Simulation summary

the interface between antimony(0001) and tellurium dioxide (101) was studied in r²SCAN+rVV10, where its metal–substrate distance equals 2.91 angstrom.

(NH4)2RuCl6 (Fm-3m) was studied in r²SCAN+rVV10, where its average net Bader charge per N atom equals -1.13 e, its average net Bader charge per H atom equals 0.49 e, its average net Bader charge per Ru atom equals 1.43 e and its average net Bader charge per Cl atom equals -0.52 e.

Ir2RhMg (Imma, orthorhombic) was studied in r2SCAN, where its electric field gradient asymmetry η at the rhodium nucleus equals 0.87.

Mg replacing In (Mg_In) in wolframite indium orthotantalate (P2/c, monoclinic) (at the allowed chemical potentials that minimize its formation energy) was studied in r²SCAN with HSE06 band edges, where its defect formation energy with EF halfway between the VBM and CBM equals 0.16 eV.

Within r²SCAN + spin-orbit coupling, Rh4Fe3Ti (P4/mmm, tetragonal) is found to have a titanium orbital moment m_orb for S ∥ c of -0.013 Bohr magnetons, a rhodium orbital moment m_orb for S ∥ c of 0.051 Bohr magnetons, a local orbital moment on Ti for spin quantisation along the a axis of -0.010 Bohr magnetons and a local orbital moment on Rh for spin quantisation along the a axis of 0.053 Bohr magnetons.

Within r2SCAN, AuPdV3 (I4mm, tetragonal) (remark: The state that began with all its spins parallel has lost its moments, and lies 35 meV per spin above this order in r2SCAN, which is far less than parallel spins do in the model. So its spins don't follow the model, and none of these values can be relied on) is found to have a TN of 522 K, a mean-field critical temperature of 848 K, a ΘCW of -147 K, a width of the magnon spectrum of 489 meV and a maximum spin-wave velocity of 92 km/s.

Cr4InAlC2 (P-6m2) was studied in r²SCAN + spin-orbit coupling, where its MAE/V equals -0.49 MJ/m³ and its magnetic anisotropy energy (MAE) equals -0.077 meV per magnetic atom.

Within r²SCAN+rVV10, chromium antimony trisulfide (Pnma, orthorhombic) is found to have a T_Curie of 73 K, a spin wave stiffness D of 24 meV Å² and a magnetic exchange stiffness (Aex) of 0.28 pJ/m.

BaHg2F6 (P-31m) was studied in r2SCAN, where its magnitude of the Hg quadrupole coupling constant equals 73.0 MHz and its frequency of the uppermost Hg NQR line equals 36.5 MHz.

Ti3Rh (Immm) was studied in r2SCAN, where its ΘCW equals 8.8 K.

Within HSE06, P replacing S (P_S) in iridium sesquisulfide (Pbcn, orthorhombic) (Wyckoff 4c, x = 0, y = 0.55, z = 0.25) is found to have a charge-state transition level (-/0) referenced to the VBM of 0.04 eV and a charge-state transition level (-/0) under the CBM of 1.74 eV.

Electrons in the conduction band of tricalcium dinitride (C2/m, monoclinic) was studied in r²SCAN + spin-orbit coupling, where its maximum power factor divided by relaxation time at room temperature equals 7.0 ×10¹⁰ W/(m K² s), its maximum power factor divided by relaxation time at 600 K equals 15 ×10¹⁰ W/(m K² s) and its maximum power factor divided by relaxation time at 900 K equals 24 ×10¹⁰ W/(m K² s).

AuMn4Ti5 (P4/mmm, tetragonal) was studied in r²SCAN + spin-orbit coupling, where its MAE/V equals -0.019 MJ/m³ and its magnetic anisotropy energy (MAE) equals -0.0042 meV per magnetic atom.

LaCuTe2 (P-421m) was studied in r²SCAN+rVV10, where its calculated electronic band gap Eg with SOC included equals 1.14 eV.

Within r²SCAN + spin-orbit coupling, Sn3S4 (C2/m) (remark: The undoped crystal's own electrons and holes change the coefficient by 10 μV/K or more up to 10¹⁸ per cm³ at 600 K and up to 10¹⁹ at 900 K, and the second set's often at heavier doping and lower temperature too. Those values, of which some even have their sign reversed, hang on the gap, and on giving electrons and holes the same relaxation time. r2SCAN usually makes a gap too narrow. HSE06 gives these bands a gap of 0.73 eV) is found to have a Seebeck coefficient S of the undoped material at room temperature along the principal axis of lowest conductivity of -68 μV K⁻¹.

Within r²SCAN with HSE06 band edges, Co replacing U (Co_U) in potassium monouranate (I4/mmm, tetragonal) (at the allowed chemical potentials that minimize its formation energy) is found to have a ΔEf(q = +2) with the Fermi energy at the VBM of 1.09 eV, a ΔEf(q = +1) with the Fermi energy at the VBM of 1.88 eV, a ΔEf(q = 0) with the Fermi energy at the VBM of 3.25 eV, a ΔEf(q = -1) with the Fermi energy at the VBM of 4.41 eV, a ΔEf(q = -2) with the Fermi energy at the VBM of 6.06 eV and a ΔEf(q = -3) with the Fermi energy at the VBM of 8.92 eV.